a-InZnO (In:Zn = 1:2), H atom (neighbours Zn at 1.74 Å (which has 3 O), In at 1.95 Å (4 O); nearest O at 2.56 and 2.77 Å) at an O vacancy holding one H (charge +1; as H on metal; the missing O was bonded to 2 In and 2 Zn; nearest metals Zn at 1.9 Å, In at 2.1 Å, In at 2.2 Å, Zn at 2.7 Å and Zn at 3.4 Å) / r²SCAN (remark: such values missed their lab check, which had only other elements; a learned potential made the glass; includes a lasting rearrangement of the glass) / ²H quadrupole coupling C_Q (eQV_zz/h): 0.044 MHz / η$_{Q}$: 0.56
a-InZnO (In:Zn = 1:3), H atom (of a hydroxyl; nearest O at 0.972 and 2.00 Å; its O has Zn at 2.06 Å (which has 4 O), Zn at 2.07 Å (4 O), Zn at 2.12 Å (4 O)) at interstitial H (charge +1; as a hydroxyl; nearest metals Zn at 2.3 Å, Zn at 2.4 Å, Zn at 2.5 Å, Zn at 2.8 Å and In at 3.3 Å) / r²SCAN (remark: such values missed their lab check, which had only other elements; a learned potential made the glass; includes a lasting rearrangement of the glass) / ²H quadrupole coupling C_Q (eQV_zz/h): 0.281 MHz / η$_{Q}$: 0.06
a-GaZnO (Ga:Zn = 5:1), H atom (of a hydroxyl; nearest O at 0.981 and 2.06 Å; its O has Ga at 1.84 Å (which has 4 O), Zn at 2.08 Å (4 O)) at interstitial H (charge +1; as a hydroxyl; nearest metals Ga at 2.4 Å, Zn at 2.5 Å, Ga at 3.0 Å, Ga at 3.1 Å and Ga at 3.2 Å) / r²SCAN (remark: such values missed their lab check, which had only other elements; a learned potential made the glass) / ²H quadrupole coupling C_Q (eQV_zz/h): 0.250 MHz / η$_{Q}$: 0.05
amorphous oxide with a metal composition of In:Ga:Zn = 5:1:6, H atom (neighbours Zn at 1.68 Å (which has 3 O), In at 1.87 Å (4 O), Zn at 2.23 Å (4 O); nearest O at 2.57 and 2.62 Å) at interstitial H (charge -1; as H on metal; nearest metals Zn at 1.7 Å, In at 1.9 Å, Zn at 2.2 Å, Zn at 3.3 Å and In at 3.5 Å) / LAK on r2SCAN geometries (remark: such values missed their lab check, which had only other elements; a learned potential made the glass; usually not the lowest form at this charge) / ²H quadrupole coupling C_Q (eQV_zz/h): 0.064 MHz / η$_{Q}$: 0.37
amorphous oxide with a metal composition of In:Ga:Zn = 2:1:2, H atom (neighbours In at 1.85 Å (which has 5 O), Zn at 2.03 Å (3 O); nearest O at 2.63 and 2.79 Å) at an O vacancy holding two H (charge 0; as two H on metals; the missing O was bonded to 2 In and 1 Zn; nearest metals Zn at 2.0 Å, In at 2.1 Å, Zn at 2.9 Å, In at 3.1 Å and Zn at 3.4 Å) / r²SCAN (remark: such values missed their lab check, which had only other elements; a learned potential made the glass; includes a lasting rearrangement of the glass) / ²H quadrupole coupling C_Q (eQV_zz/h): 0.036 MHz / η$_{Q}$: 0.42
amorphous Ga-Zn oxide (Ga:Zn = 1:2), H atom (neighbours Zn at 1.60 Å (which has 3 O), Zn at 1.78 Å (2 O); nearest O at 2.85 and 2.91 Å) at an O vacancy holding two H (charge 0; as two H on metals; the missing O was bonded to 4 Zn; nearest metals Zn at 1.6 Å, Zn at 1.8 Å, Zn at 2.3 Å, Zn at 2.6 Å and Zn at 3.4 Å) / LAK on r2SCAN geometries (remark: such values missed their lab check, which had only other elements; a learned potential made the glass) / ²H quadrupole coupling C_Q (eQV_zz/h): 0.065 MHz / η$_{Q}$: 0.35
a-InGaO (In:Ga = 2:1), H atom (of a hydroxyl; nearest O at 0.970 and 2.38 Å; its O has Ga at 2.00 Å (which has 5 O), In at 2.30 Å (6 O), In at 2.50 Å (5 O)) at interstitial H (charge -1; as a hydroxyl; nearest metals Ga at 2.4 Å, In at 2.7 Å, In at 2.8 Å, Ga at 2.8 Å and In at 3.0 Å) / HSE06 on r2SCAN geometries (remark: such values missed their lab check, which had only other elements; a learned potential made the glass; it may ionize in a larger cell; metals trap two of the electrons, and in HSE06 such forms are almost never as stable as charge +1) / ²H quadrupole coupling C_Q (eQV_zz/h): 0.294 MHz / η$_{Q}$: 0.03
amorphous In-Ga-Zn oxide (In:Ga:Zn = 3:2:1), H atom (of a hydroxyl; nearest O at 1.021 and 1.60 Å; its O has Ga at 2.05 Å (which has 5 O), In at 2.25 Å (3 O), In at 2.28 Å (6 O)) at interstitial H (charge -1; as a hydroxyl; nearest metals Ga at 2.3 Å, Ga at 2.5 Å, In at 2.6 Å, In at 3.1 Å and In at 3.2 Å) / LAK on r2SCAN geometries (remark: such values missed their lab check, which had only other elements; a learned potential made the glass; metals trap two of the electrons, and in HSE06 such forms are almost never as stable as charge +1; includes a lasting rearrangement of the glass) / ²H quadrupole coupling C_Q (eQV_zz/h): 0.154 MHz / η$_{Q}$: 0.09
a-InZnO (In:Zn = 2:1), H atom (neighbours In at 1.79 Å (which has 4 O), In at 2.31 Å (5 O); nearest O at 2.82 and 2.83 Å) at an O vacancy holding two H (charge +2; as one H on metal and a hydroxyl; the missing O was bonded to 4 In; nearest metals In at 1.9 Å, In at 2.4 Å, In at 2.5 Å, In at 2.9 Å and Zn at 3.5 Å) / LAK on r2SCAN geometries (remark: such values missed their lab check, which had only other elements; a learned potential made the glass) / ²H quadrupole coupling C_Q (eQV_zz/h): 0.063 MHz / η$_{Q}$: 0.08
a-InZnO (In:Zn = 1:1), H atom (of a hydroxyl; nearest O at 0.978 and 1.99 Å; its O has Zn at 2.01 Å (which has 4 O), Zn at 2.07 Å (5 O), In at 2.48 Å (5 O)) at interstitial H (charge -1; as a hydroxyl; nearest metals Zn at 2.4 Å, Zn at 2.5 Å, Zn at 2.8 Å, Zn at 2.8 Å and Zn at 2.8 Å) / LAK on r2SCAN geometries (remark: such values missed their lab check, which had only other elements; a learned potential made the glass; it may ionize in a larger cell; metals trap two of the electrons, and in HSE06 such forms are almost never as stable as charge +1) / ²H quadrupole coupling C_Q (eQV_zz/h): 0.258 MHz / η$_{Q}$: 0.01
a-InGaO (In:Ga = 1:1), H atom (neighbours Ga at 1.70 Å (which has 3 O), In at 2.01 Å (5 O); nearest O at 2.40 and 2.55 Å) at an O vacancy holding one H (charge -1; as H on metal; the missing O was bonded to 2 In and 2 Ga; nearest metals Ga at 1.9 Å, In at 2.1 Å, In at 2.2 Å, Ga at 2.3 Å and Ga at 3.6 Å) / HSE06 on r2SCAN geometries (remark: such values missed their lab check, which had only other elements; a learned potential made the glass; metals trap two of the electrons, and in HSE06 such forms are almost never as stable as charge +1) / ²H quadrupole coupling C_Q (eQV_zz/h): 0.062 MHz / η$_{Q}$: 0.33
a-InZnO (In:Zn = 5:1), H atom (neighbours In at 1.83 Å (which has 4 O); nearest O at 2.65 and 2.69 Å) at two interstitial H from a split H2 (charge 0; as one H on metal and a hydroxyl; the metals nearest to either H are In at 1.8 Å, Zn at 2.3 Å, Zn at 2.4 Å, In at 2.8 Å and In at 2.8 Å) / LAK on r2SCAN geometries (remark: such values missed their lab check, which had only other elements; a learned potential made the glass) / ²H quadrupole coupling C_Q (eQV_zz/h): 0.046 MHz / η$_{Q}$: 0.11